Simulation summary

[DD-RSH-CAM] BiSb7Te12 (C2/m): theoretical electronic band gap from the dielectric-dependent range-separated hybrid DD-RSH-CAM = 0.39 eV
[DD-RSH-CAM] tin hexathiohypodiphosphate (Sn2P2S6) (R-3): theoretical electronic band gap from the dielectric-dependent range-separated hybrid DD-RSH-CAM = 2.22 eV